compound; symmetry; system; theory; dNN(Ge–Se) at q = +2 [Å]; Ge off-site displacement, q = +2 [Å]
ordered Mg0.5Zn0.5Se; #115; Ge_Mg, alloy with ordered site occupancies; HSE06; 2.38; 0.01